Computed values

## amorphous InGaZnO4, Zn atom (bonded to 5 O; 3.73 Å from the defect) at an O vacancy (charge +2; the missing O was bonded to 1 In, 1 Ga and 2 Zn; nearest metals Ga at 2.0 Å, Zn at 2.1 Å, Zn at 2.2 Å, In at 2.4 Å and Ga at 3.5 Å)
r2SCAN results
remark: not checked against measurements; a learned potential made the glass; without the cell's charged background, about 0.2 eV higher per unit of positive charge; with the core hole its sign may differ
Zn 1s binding energy shift in the initial-state approximation, relative to the Zn mean in the pristine film: -0.15 eV
change in the atom's initial-state Zn 1s binding energy on introducing the defect: 0.09 eV